Simulation summary

| crystal | space group | theory | energy of formation [eV/atom] |
|---|---|---|---|
| Sc8AsP3Se4 | R-3m, no. 166 | GGA-PBEsol | -1.68 |